HgZnTe2 in R3m, (11-20) surface, 6.7 Å film / GLLB-SC / computed band gap 1.89 eV
SnGeSi3 in R3m, Sb substituting for Sn (site 2 of 2), 1 in 6 / r²SCAN / substitution energy 0.68 eV
SrCdSnH2 in P3m1, (11-20) surface, 14.2 Å film / PBEsol / ionization potential 4.13 eV
ordered In0.5Ga0.5Se0.75Te0.25 in P3m1, trigonal, neutral In-on-Ga antisite defect (next to 1 In and 3 Se), 32-atom cell, from the pure elements / LDA (remark: doubtful: it includes the strain energy of another functional's geometry) / defect formation energy -0.11 eV
CoTi, film, in (110) orientation,, about 12 Å thick, with Ga for the outermost Ti / PBEsol / largest spin moment on one atom 0.431 μB
KY2AgO4 in C2/m, monoclinic / PBEsol / shortest distance between two atoms 2.247 Å
ordered HgSe0.4Te0.6 in R3m, rhombohedral / Stillinger-Weber (force field) / bulk modulus 46 GPa
ReAg2Cl6 in R-3, rhombohedral, free-standing 2D crystal, 2 layers / rev-vdW-DF2 / ionization potential 6.34 eV
wurtzite MgTe in P63mc, Sb substituting for Te, 1 in 18 / PBEsol / lattice constant a 4.548 Å / lattice constant c 7.475 Å / mean distance from the doped site to its 4 nearest neighbours 2.806 Å / change in volume per atom 0.201 %
bcc iron in Im-3m, cubic / revPBE / density of states within about 0.4 eV of the Fermi level 0.916 states/eV per atom / spin polarisation near the Fermi level 33.85 % / largest spin moment on one atom 2.226 μB [experimental value: ordered moment = 2.18 μB (for Fe, net of 3d and 4s parts, neutron diffraction)]
Ge3Si2C in P3m1, neutral C vacancy, 24-atom cell, from the pure elements / PBEsol / defect formation energy -2.29 eV
A-cerium(III) oxide / HSE06 / largest spin moment on one atom 0.963 μB